DFT results

[LAK on r2SCAN geometries] a-GaZnO (Ga:Zn = 1:2), Zn atom (bonded to 4 O; 2.98 Å from the defect) at interstitial H (charge -1; as H on metal; nearest metals Zn at 1.7 Å, Ga at 1.8 Å, Ga at 2.7 Å, Zn at 2.8 Å and Zn at 3.0 Å) (remark: such values missed their lab check; a learned potential made the glass; usually not the lowest form at this charge; includes a lasting rearrangement of the glass): ⁶⁷Zn quadrupole coupling constant (C_Q) = 26.0 MHz